DFT results

When the gas-phase dissociation AsH2I → AsHI + H is calculated with ωB97M-V//ωB97X-D3(BJ) (remark: not checked against measurements), the BDE at 0 K is 2.91 eV. When the gas-phase dissociation InCl2(OtBu) → InCl2 + OtBu is calculated with PBE0-D3(BJ)//ωB97X-D3(BJ) (remark: not checked against measurements), the BDE at 0 K is 2.84 eV. We ran r2SCAN-D4//ωB97X-D3(BJ) on the gas-phase dissociation SiMe3(SH) → SiMe3 + SH (remark: not checked against measurements) and found that its BDE at 0 K is 3.87 eV. When the gas-phase dissociation ZrCp2Me2 → ZrCp2Me + CH3 is calculated with PBE0-D3(BJ)//ωB97X-D3(BJ) (remark: not checked against measurements), the BDE at 0 K is 2.52 eV. When the gas-phase fragmentation of Co(NO) into atomic cobalt and NO is calculated with r2SCAN-D4//ωB97X-D3(BJ) (remark: not checked against measurements; the double hybrid and the other functionals disagree; a ground state's spin is unsure; lacks the spin-orbit correction), the BDE at 0 K is 1.80 eV. When the gas-phase dissociation ZnMe(OSiMe3) → Zn(OSiMe3) + CH3 is calculated with ωB97M-V//ωB97X-D3(BJ) (remark: not checked against measurements), the BDE at 0 K is 3.31 eV. When the gas-phase dissociation WO2(NMe2)2 → WO(NMe2)2 + O is calculated with PBE0-D3(BJ)//ωB97X-D3(BJ) (remark: not checked against measurements), the BDE at 0 K is 7.13 eV. When the gas-phase dissociation Ta(NtBu)(OH) → Ta(OH) + NtBu is calculated with PBE0-D3(BJ)//ωB97X-D3(BJ) (remark: not checked against measurements), the BDE at 0 K is 6.08 eV. We ran r2SCAN-D4//ωB97X-D3(BJ) on the gas-phase dissociation SnH(OMe) → SnH + OCH3 (remark: not checked against measurements) and found that its BDE at 0 K is 3.13 eV. We ran B2GP-PLYP-D3(BJ)//ωB97X-D3(BJ) on the gas-phase dissociation SiH(OMe) → Si(OMe) + H (remark: not checked against measurements) and found that its BDE at 0 K is 3.08 eV. We ran r2SCAN-D4//ωB97X-D3(BJ) on WO2Cl → WOCl + O (gas phase) (remark: not checked against measurements) and found that its BDE at 0 K is 7.33 eV. When the gas-phase dissociation Ta(NtBu)Br3 → TaBr3 + NtBu is calculated with PBE0-D3(BJ)//ωB97X-D3(BJ) (remark: not checked against measurements; a ground state's spin is unsure), the BDE at 0 K is 6.25 eV.